Computed values

PBE+D3 gives monoclinic GaTe an electronic permittivity of 11.3. As measured, it has an electronic permittivity of 6.2.

r²SCAN+rVV10 with independent particles and r²SCAN+rVV10's gap predicts that ZrSe3 in P2_1/m (geometry optimized at the r²SCAN+rVV10 level) has an electronic permittivity of 10.6.

B3LYP gives rhombohedral B4C in R-3m an electronic permittivity of 7.10.

RPBE predicts that tetragonal spinel LiZnNbO4 in P4_322 has an electronic permittivity of 4.44.

r²SCAN predicts that K2Mo3O10 in C2/c has an electronic permittivity of 3.14.

GGA-PBEsol gives chrysoberyl (BeAl2O4) an electronic permittivity of 3.20.

B3LYP gives CuN3 in I4_1/a an electronic permittivity of 2.55.

RPBE gives celestine (SrSO4) in Pnma an electronic permittivity of 2.66.